First-principles data

ωB97M-V on a saddle from the learned potential OrbMol-v2 run on homogeneous gas-phase silylation step TaBr₅ + Si₂H₆ → Ta(SiH₃)Br₄ + SiH₃Br (remark: not checked against measurements; DFT didn't confirm this saddle) finished: electronic energy of the singlet transition state relative to the separated reactants = 122.4 kJ mol⁻¹
r2SCAN-D4 on a saddle from the learned potential OrbMol-v2 run on gas-phase silylation CoCp(CO)2 + SiH4 → Co(SiH3)(CO)2 + CpH (remark: not checked against measurements; DFT didn't confirm this saddle) finished: electronic energy of the singlet transition state relative to the separated reactants = 169.3 kJ mol⁻¹
PW6B95-D3(BJ) on a saddle from the learned potential OrbMol-v2 run on the gas-phase oxidative addition IrH(PF3)3 + H2 → IrH3(PF3)3 (remark: not checked against measurements; DFT didn't confirm this saddle) finished: Eel(TS) − Eel(separated reactants) for singlet step 1 of 2 = -2.4 kJ mol⁻¹, Eel(TS) − Eel(separated reactants) for singlet step 2 of 2 = -49.7 kJ mol⁻¹
r2SCAN-D4 on a saddle from the learned potential OrbMol-v2 run on RhCl(PF₃) + N₂H₄ → Rh(NH₂)₂Cl(PF₃) (gas phase, oxidative addition) (remark: not checked against measurements; DFT didn't confirm this saddle) finished: Eel(TS) − Eel(separated reactants) for singlet step 2 of 2 = -76.1 kJ mol⁻¹